Task: estimate the DFT-r2SCAN result for a (001) slab of yttrium iron carbide (Y2FeC2) (space group #12) (11.3 Å thick) (remark: doubtful).
Answer: spin polarisation of the electronic states near the Fermi level 4.60 %